DFT results

amorphous Al2O3 with 7.2 OH groups/nm², C atom (bonded to 2 H, N and C) of intact adsorbed BuNH2, adsorbed at a surface density of 0.90 × 10¹⁴ per cm²
functional: HSE06 ΔSCF on r2SCAN+rVV10 geometries
remark: not checked against measurements; one small patch, and a learned potential made the glass; the surface is metastable, as it has a lower form
core-level C 1s binding-energy shift (relative to C bonded to 2 H, N and C in gaseous BuNH2): 0.48 eV

InGaZnO4 in a low-density amorphous state at 5.53 g/cm³, In atom (bonded to 5 O; 3.82 Å from the defect) at an O vacancy (charge +2; the missing O was bonded to 2 In and 1 Ga; nearest metals In at 2.4 Å, In at 2.5 Å, Ga at 2.9 Å, Ga at 3.0 Å and Zn at 3.1 Å)
functional: LAK on r2SCAN geometries
remark: such values missed their lab check, which had only other elements; a learned potential made the glass; the sign means little, as η is near 1
indium-115 quadrupolar coupling C_Q: -185 MHz

the gas-phase dissociative electron attachment e⁻ + BiPh3 → BiPh2⁻ + Ph
functional: PBE0-D3(BJ)//ωB97X-D3(BJ)
remark: not checked against measurements
thermodynamic threshold (T = 0 K): 1.16 eV

amorphous Si3N4, surface groups: 4.3 NH2/nm² + 4.3 NH/nm², reaction N-H* + Ru(tmm)(CO)3 → N-Ru(CO)3(tmm·H)* (Ru(tmm)(CO)3 = tricarbonyl(trimethylenemethane)ruthenium) at a full inhibitor layer of acetic acid (bound by AcOH + NH2* → C2H3O2* + NH3; 4.3 per nm²), less one molecule per cell,, 1.16 nm² periodic slab, gas held at 10 Pa
functional: transition-state theory on optB88-vdW//r2SCAN+rVV10
remark: not checked against measurements; from a constrained structure, not a true saddle; its edge-sharing tetrahedra may be unusually reactive; one patch of a glass that a learned potential made; the product can fall back, so it assumes a further step that takes 1 s; the slab has a lower form; the true top may be higher; with estimated vibrations
log₁₀ of the net reaction rate per surface site (s⁻¹) at 150 °C, side reactions ignored: -16.5
log₁₀ of the net reaction rate per surface site (s⁻¹) at 250 °C, side reactions ignored: -15.9
log₁₀ of the net reaction rate per surface site (s⁻¹) at 350 °C, side reactions ignored: -15.5